Calculations on CaAgRhH6 in F-43m (+1.5% uniaxial strain along [001], other dimensions held) with DD-r²SCANH yield a calculated minimum direct energy gap of 5.180 eV.
Calculations on SrZnSi in P6$_3$/mmc (keeping the BaZnSi lattice) with hybrid DFT (HSE06) yield a lowest zone-center optical phonon frequency (negative if imaginary) of 67.34 cm⁻¹.
Calculations on 4H-germanium (ε$_{biax}$ = +2.4% in the (11$\bar{2}$0) plane) with GFN1-xTB (tight binding) yield a strain energy E$_s$ of 10.89 meV/atom and a mean in-plane normal stress in the tension-positive convention of 2.927 GPa.
Calculations on W$_3$Mo$_3$Al$_2$ in R32 with rev-vdW-DF2 yield a volume per atom of 15.4 Å³ per atom.
Calculations on SbNbO$_4$ in I4$_1$/a with vdW-DF3-opt1 yield a calculated minimum direct energy gap of 2.221 eV. In experiments on SbNbO4 (Pna21), the band gap is 3.12 eV (powder).
Calculations on Ba$_3$SrO$_4$ in Cmmm with hybrid DFT (HSE06) yield a calculated minimum direct energy gap of 3.417 eV.
With DFT (r2SCAN), we obtain for TiGeO$_4$ in I$\bar{4}$m2 a volume per atom of 11.0 Å³ per atom.
Calculations on copper iron selenide in P$\bar{4}$m2 with r²SCAN+rVV10 (remark: not the ground state) yield a lowest zone-center optical phonon frequency (negative if imaginary) of 103.3 cm⁻¹.